* LaRhSb2 in P4/nmm, (101) surface, 12.0 Å film: r2SCAN+D3(BJ) density of states within about 0.2 eV of the Fermi energy 0.556 states/eV per atom
* NbW, slab model of the (111) surface, about 7 Å thick, with Ta for the outermost Nb: HSE06 density of states within about 0.2 eV of the Fermi energy 1.006 states/eV per atom
* MgAu2ZnAl in #156: r²SCAN density of states within about 0.2 eV of the Fermi energy 0.241 states/eV per atom
* La2Pd6P in #166: r²SCAN density of states within about 0.2 eV of the Fermi energy 0.519 states/eV per atom